Q: What does r²SCAN-L give for Ag2CaGe [R-3m, No. 166]?
A: The density of states N(E) averaged over approximately EF ± 0.2 eV is 0.263 states/eV per atom and the avg. Fermi velocity vF is 7.061 10⁵ m/s.

Task: estimate the WC result for AsCa2K2P [P-4m2, No. 115].
Answer: me* 0.22 m₀

Task: estimate the LDA result for magnesium selenide [Cmc2_1, No. 36].
Answer: mean atomic volume 25.3 Å^3/atom

Task: estimate the HSEsol+SOC result for ZnAs2 [Pna21] (on the lattice of ZnP2).
Answer: computed minimum direct energy gap 2.157 eV
As measured, unstrained ZnAs2 (P21/c) has a band gap of 0.92 eV.